Compound  Case  Theory  Remark  Nearest-neighbour Mo_ads–Si_surf distance [angstrom]  Shortest adsorbate-surface Mo-Mo bond length [angstrom]  Nearest-neighbour Br_ads–Mo_surf distance [angstrom]  Nearest-neighbour Br_ads–Si_surf distance [angstrom]  Longest Mo-Br bond length in the adsorbate [angstrom]
MoBr4 adsorbed on Si-terminated Mo3Si(110) precovered with 3.7 N(CH3)2 per nm²  1.35 nm² cell  rev-vdW-DF2  the layer rearranges into a higher form than its reference, and a lower one may exist; the search may have missed a lower arrangement of the layer  2.50  2.82  2.59  2.77  2.75